Computed values

Within DD-RSH-CAM, W in an interstitial position in Al4Sb3As (space group P-43m) (alloy with an ordered atomic arrangement) (remark: a lower state may be missing; this method missed its lab check) is found to have a maximum stable charge state, q_max of 2 e and a lowest stable charge state of 0.00 e.

Within r2SCAN+rVV10 with HSE06 band edges, substitutional B on the Mo site in molybdite (MoO3) (remark: a further charge may be stable) is found to have a maximum stable charge state, q_max of 2 e and a lowest stable charge state of -3 e.

Substitutional Sr on the Al site in AlGaSb2 (space group P-4m2) (alloy with an ordered atomic arrangement) was studied in r2SCAN+rVV10 with HSE06 band edges (remark: a further charge may be stable; this method missed its lab check), where its maximum stable charge state, q_max equals 0.00 e and its lowest stable charge state equals -1 e.

Within DD-RSH-CAM, substitutional Ba on the In site in Al3InAs4 (space group P-43m) (alloy with an ordered atomic arrangement) (remark: a charge may not be stable; this method missed its lab check) is found to have a maximum stable charge state, q_max of 2 e.